Task: estimate the r2SCAN+U result for Li7 Mo1 O6 (P1, no. 1).
Answer: μ0M 0.092 T

Task: estimate the r2SCAN+rVV10 result for Cr1 Rb4 Se4 (P42/nmc, no. 137).
Answer: μ0M 0.073 T

Task: estimate the DFT-r2SCAN result for Ag1 Fe2 Pd9 (P4/mmm, no. 123).
Answer: μ0M 0.63 T and DOS spin polarization at EF -52 %

Q: What does DFT-r2SCAN give for Pt9 Sc1 V2 (P4/mmm, no. 123)?
A: The μ0M is 0.16 T and the DOS spin polarization at EF is 52 %.

Q: What does DFT-r2SCAN give for BaPd6O12 (C2/m)?
A: The μ0M is 0.099 T and the DOS spin polarization at EF is 91 %.

Task: estimate the r2SCAN+rVV10 result for Ir1 S3 Y8 (P63mc, no. 186).
Answer: μ0M 0.034 T and DOS spin polarization at EF -35 %

Task: estimate the r2SCAN+rVV10 result for CuC10N2H6I4Cl2 (P-1, no. 2).
Answer: μ0M 0.027 T

Task: estimate the r2SCAN+rVV10 result for BaHgUBr6 (P-31c).
Answer: μ0M 0.062 T

Q: What does DFT-r2SCAN give for Co1 Ni5 (P-6m2, no. 187)?
A: The μ0M is 1.02 T and the DOS spin polarization at EF is -77 %.

Q: What does DFT-r2SCAN give for Rb2Pt3PuO12 (R-3m)?
A: The μ0M is 0.17 T and the DOS spin polarization at EF is -88 %.

Task: estimate the DFT-r2SCAN result for Li2 N4 Pa1 U1 (I-4m2, no. 119).
Answer: μ0M 0.11 T

Q: What does DFT-r2SCAN give for As2 Mn1 Pd7 Sb2 (I4/mmm, no. 139)?
A: The μ0M is 0.22 T and the DOS spin polarization at EF is 9 %.

Q: What does DFT-r2SCAN give for Rb3Eu(PO4)2 (P-3m1)?
A: The μ0M is 0.30 T.

Q: What does DFT-r2SCAN give for Co8 Fe4 Ga3 Si1 (R-3m, no. 166)?
A: The μ0M is 1.37 T and the DOS spin polarization at EF is 51 %.

Q: What does DFT-r2SCAN give for Mn1 N1 Ti1 V1 (I4mm, no. 107)?
A: The μ0M is 0.17 T and the DOS spin polarization at EF is 49 %.

Task: estimate the DFT-r2SCAN result for Ag1 C3 Zr4 (P63/mmc, no. 194).
Answer: μ0M 0.070 T and DOS spin polarization at EF -48 %

Q: What does DFT-r2SCAN give for Si4 Yb5 (Pnma, no. 62)?
A: The μ0M is 0.11 T and the DOS spin polarization at EF is -98 %.

Task: estimate the DFT-r2SCAN result for Ag1 Co4 La8 (C2/m, no. 12).
Answer: μ0M 0.012 T and DOS spin polarization at EF 5 %

Task: estimate the DFT-r2SCAN result for Eu2 Sn1 (P63/mmc, no. 194).
Answer: μ0M 1.69 T and DOS spin polarization at EF 86 %

Q: What does DFT-r2SCAN give for Co4 Fe1 Ti5 (P4/mmm, no. 123)?
A: The μ0M is 0.32 T and the DOS spin polarization at EF is 64 %.

Q: What does DFT-r2SCAN give for Cu1 Li1 O2 Pu2 Se2 (P-4m2, no. 115)?
A: The μ0M is 0.84 T.

Task: estimate the DFT-r2SCAN result for Na2 S6 Ti1 V2 (C2/m, no. 12).
Answer: μ0M 0.22 T and DOS spin polarization at EF 100 %

Q: What does DFT-r2SCAN give for Ac1 As1 N1 Rh1 (P4/nmm, no. 129)?
A: The μ0M is 0.038 T and the DOS spin polarization at EF is 37 %.

Task: estimate the DFT-r2SCAN result for CrFe4Rh5 (P4/mmm).
Answer: μ0M 1.83 T and DOS spin polarization at EF -37 %

Q: What does DFT-r2SCAN give for O6 Pd1 Rh2 Zn1 (Cmmm, no. 65)?
A: The μ0M is 0.18 T and the DOS spin polarization at EF is -78 %.

Task: estimate the DFT-r2SCAN result for Co1 Hf1 Rh2 (P4/mmm, no. 123).
Answer: μ0M 0.48 T and DOS spin polarization at EF -50 %

Task: estimate the r2SCAN+rVV10 result for C6H8GdNO9S (P-1).
Answer: μ0M 0.30 T

Task: estimate the r2SCAN+U result for Mn5 O24 P6 V1 (P1, no. 1).
Answer: μ0M 0.054 T

Task: estimate the DFT-r2SCAN result for Mn2 Ni1 Pt8 (C2/m, no. 12).
Answer: μ0M 0.11 T and DOS spin polarization at EF -18 %

Q: What does DFT-r2SCAN give for Ba4 Na2 O11 Tc2 (Amm2, no. 38)?
A: The μ0M is 0.080 T.

Q: What does DFT-r2SCAN give for Ni1 Pd6 Sb1 (C2/m, no. 12)?
A: The μ0M is 0.14 T and the DOS spin polarization at EF is -20 %.

Q: What does r2SCAN+rVV10 give for Ce2 Cs3 S6 Sc1 (C2/m, no. 12)?
A: The μ0M is 0.066 T.